Calculated properties

Task: estimate the DFT (PBEsol) result for Sn on the Ta site (next to 4 Ga, 8 Ta and 3 Zr) in Ga2Ta3Zr [No. 42] (1 in 18).
Answer: energy of substitution 0.86 eV

Task: estimate the mBEEF result for Nb2TiB2 [No. 127].
Answer: calculated bandgap energy 0.00 eV

Q: What does DFT (r2SCAN) give for Cd on the Al site (site 1 of 2) in ordered In0.75Al0.25As [No. 6] (1 in 4) (remark: doubtful)?
A: The energy of substitution is 1.27 eV.

Q: What does PET-OMat-S (machine-learned potential) give for the (11-20) surface of ScZrPSe [R3m] (3.7 Å film)?
A: The surface energy γ is 1.05 J m⁻².

Q: What does DFT (PBEsol) give for MgCdS2 [Cm]?
A: The ΔEf is -1.02 eV atom⁻¹.

Task: estimate the DFT (LDA) result for Ag on the Si site in SiC2N4 [No. 224] (1 in 4) (remark: doubtful: it includes the strain energy of another functional's geometry).
Answer: energy of substitution 7.25 eV

Q: What does r2SCAN+rVV10 give for Ta substituting for Mo (site 2 of 2) in WMo2VSe8 [P3m1] (1 in 6)?
A: The unit cell dimension a is 3.325 angstrom, the lattice parameter c is 25.95 angstrom, the mean distance between the dopant and its 6 nearest neighbours is 2.563 angstrom and the ΔV_atom/V_atom is 0.374 %.

Task: estimate the MACE-MPA-0 (machine-learned potential) result for a neutral Cu vacancy (site 2 of 2) in La4Cu3S4O4 [Fmm2] (30-atom cell, from the pure elements).
Answer: formation energy E_f 0.96 eV

Task: estimate the hybrid DFT (HSE06) result for the (001) GaNb surface [No. 141] (19.7 Å film).
Answer: mean density of states in a window of roughly ±0.2 eV centred on EF 0.436 states/eV per atom

Q: What does BEEF-vdW give for NiCoMo4W4 [No. 1]?
A: The mean density of states in a window of roughly ±0.4 eV centred on EF is 0.987 states/eV per atom, the spin polarisation of the electronic states near the Fermi level is -3.00 % and the maximum spin magnetic moment on a single atom is 1.398 Bohr magnetons.

Task: estimate the TPSS result for C on the N site (site 3 of 3) in ordered Sc0.6Al0.4N [No. 166] (1 in 20).
Answer: calculated max. energy gap near EF 0.323 eV and calculated energy gap between occupied and unoccupied states 0.000 eV

Task: estimate the DFT (LDA) result for a neutral Cl vacancy (site 2 of 3) in a sheet of Nb3TeCl7 (33-atom cell) (remark: doubtful: the moment doesn't fit the electron count, so bands are partly filled on this k-mesh).
Answer: total spin moment per cell 0.708 Bohr magnetons and maximum spin magnetic moment on a single atom 0.074 Bohr magnetons

Q: What does rVV10 give for a neutral native O interstitial in HFeO2 [No. 1] (32-atom cell, from the pure elements)?
A: The formation energy E_f is 1.48 eV.

Q: What does DSH give for Pd on the Cu site (site 1 of 2) in copper(I) tetrathiophosphate [No. 31] (1 in 12) (remark: doubtful)?
A: The calculated max. energy gap near EF is 1.514 eV.

Task: estimate the DFT (r2SCAN) result for C on the N site in MoTiN2 [No. 164] (1 in 18).
Answer: energy of substitution 1.90 eV

Task: estimate the DFT (LDA) result for the (100) In2PdIrBa surface [No. 129] (9.3 Å film).
Answer: mean density of states in a window of roughly ±0.2 eV centred on EF 0.568 states/eV per atom